Calculated properties

crystal, symmetry, case, theory, remark, formation energy [eV/atom]
CaCdCoAs2, "I-4m2, #119", -, r2SCAN meta-GGA, doubtful: it includes the strain energy of another functional's geometry, -0.38
RuPtGeSi, "P4mm, #99", -, MACE-MPA-0 (machine-learned potential), -, -0.32
NiW, "P4/mmm, #123", -, r2SCAN meta-GGA, -, 0.12
CdSiN2, R3m, -, PBE+D4, -, -0.21
ordered Si0.5Sn0.5, "P6_3mc, #186", -, r2SCAN meta-GGA, -, 0.16
B4N3P, "Amm2, #38", -, LDA+SOC, doubtful: it includes the strain energy of another functional's geometry, -0.68
Cu4In3AlO8, "P2/m, #10", -, revPBE, doubtful: it includes the strain energy of another functional's geometry, -1.15
HgSiS3, -, 2D sheet, DFT (PBE), doubtful: it includes the strain energy of another functional's geometry, -0.05